DFT results

[HSE06] interstitial H near the a-Al2O3/a-In3GaZn2O8 interface, within amorphous Al2O3, 3.2 Å off interface 1, attached to 1 O in charge state q = +1, to 3 Al in charge state q = -1 (remark: one site in one model): M_tot (spin) for charge state 0 = 1 μ_B, q_IAO(H), charge state 0 = 0.08 e, highest Hirshfeld atomic spin density, on H, q = 0 = 0.54 μ_B
[HSE06] near-interfacial V_O defect with one F atom added, a-HfO2 on a-InGaZnO4, 1.0 Å into the a-InGaZnO4 from interface 1 (remark: one site in one model): M_tot (spin) for charge state 0 = 1 μ_B, d(F–Hf), shortest bond of the F atom, q = 0 = 2.066 angstrom, q_IAO(F), charge state 0 = -0.55 e, highest Hirshfeld atomic spin density, on In, q = 0 = 0.37 μ_B
[HSE06] Ru on Mo's site in free-standing monolayer 2H-MoTe2 (remark: such sites, shapes and spins missed their lab check): total spin magnetisation (q = +2) = 0.0 μ_B, nearest-neighbor distance of the Ru atom (to Te) in the +2 charge state = 2.66 angstrom, Bader charge of Ru for the defect in charge state +2 = -0.22 e, total spin magnetisation (q = +1) = 1 μ_B, nearest-neighbor distance of the Ru atom (to Te) in the +1 charge state = 2.59 angstrom, Bader charge of Ru for the defect in charge state +1 = -0.19 e
[HSE06] O vacancy near where SiO2 meets the (11-20) face of 4H-SiC, 0.6 Å from interface 1 in a-SiO2, coordinated by 2 Si (remark: one site in one model): M_tot (spin) for charge state 0 = 0.00 μ_B, shortest Si-Si distance across the vacancy in charge state 0 = 2.43 angstrom
[r2SCAN+rVV10] one O atom on free-standing monolayer 1H-MoS2 with O in place of one S of the upper face, transition-state structure for through-plane transport (remark: bonds of the sheet break open; changing places with one of the sheet's atoms may be far easier): magnetic moment from the integrated net spin density = 0.00 μ_B
[HSE06] O vacancy near the interface in HfO2/SiO2/Si(001), 0.5 Å into the amorphous SiO2 from interface 2, the first interface of SiO2 with HfO2, at a site bonded to 2 Hf + 1 Si (remark: one site in one model): M_tot (spin) for charge state +1 = 1 μ_B, shortest Si-Hf distance across the vacancy in charge state +1 = 3.08 angstrom, highest Hirshfeld atomic spin density, on Si, q = +1 = 0.46 μ_B
[HSE06] Ge dangling bond (backed by two Si and one Ge) with added H near the interface of SiO2 on relaxed Si0.25Ge0.75(001), 1.4 Å from interface 1 on the Si0.25Ge0.75 side (remark: one site in one model): M_tot (spin) for charge state 0 = 0.00 μ_B
[HSE06] Se-site Mo in free-standing 2H-MoSe2 single layer (remark: may be a broken-symmetry spin state; such sites, shapes and spins missed their lab check): total spin magnetisation (q = -1) = 3 μ_B
[HSE06] substitutional Mo on the Se site of freestanding single-layer Janus MoSSe (2H phase) (remark: such sites, shapes and spins missed their lab check): total spin magnetisation (q = +1) = 1 μ_B, total spin magnetisation (q = 0) = 2 μ_B, total spin magnetisation (q = -1) = 3 μ_B
[r2SCAN] Mo interstitial in a-Si2N2O, total cell charge 0, mean over cells of the lowest-energy site (remark: a learned potential made the glass; the guest binds to a flaw of the glass in some cells): spin moment of the whole cell (N↑ − N↓) = 2.7 μ_B
[HSE06] interstitial H near the interface of amorphous SiO2 on amorphous InGaZnO4 (model 2), within amorphous InGaZnO4, 5.0 Å off interface 1, attached to 1 O in charge state q = +1, to 2 In in charge state q = -1 (remark: one site in one model): M_tot (spin) for charge state +1 = 0.00 μ_B, d(H–O), shortest bond of the H atom, q = +1 = 0.972 angstrom, q_IAO(H), charge state +1 = 0.38 e
[HSE06] O vacancy with added F near the interface of SiO2 on Si0.75Ge0.25(001) strained to Si, 1.8 Å into the a-SiO2 from interface 1 (remark: one site in one model; its depth differs with its charge): M_tot (spin) for charge state +1 = 0.00 μ_B, d(F–Si), shortest bond of the F atom, q = +1 = 1.674 angstrom, q_IAO(F), charge state +1 = -0.48 e
[HSE06] near-interfacial V_O defect with one H atom added, a-Al2O3 on a-InGa3Zn2O8, 4.9 Å into the a-InGa3Zn2O8 from interface 1 (remark: one site in one model): M_tot (spin) for charge state +1 = 0.00 μ_B, d(H–In), shortest bond of the H atom, q = +1 = 1.769 angstrom, q_IAO(H), charge state +1 = -0.21 e
[HSE06] O vacancy near the interface of SiO2 on Si0.5Ge0.5(001) strained to Si, 0.7 Å from interface 2 in a-SiO2, coordinated by 2 Si (remark: one site in one model): M_tot (spin) for charge state 0 = 0.00 μ_B, shortest Si-Si distance across the vacancy in charge state 0 = 2.58 angstrom
[HSE06] single NH-for-Se substitution in freestanding 1L InSe (remark: such sites, shapes and spins missed their lab check): total spin magnetisation (q = +1) = 1 μ_B, total spin magnetisation (q = 0) = 0.0 μ_B
[HSE06] interstitial oxygen close to the interface of amorphous Al2O3 with the (001) face of In2O3 in the bixbyite structure, distance to interface 2 = 1.9 Å, in a-Al2O3, local coordination 2 Al + 1 In at q = +2, 4 Al at q = -2 (remark: one site in one model): M_tot (spin) for charge state -2 = 0.00 μ_B, d(O–Al), shortest bond of the O atom, q = -2 = 1.78 angstrom, q_IAO(O), charge state -2 = -0.88 e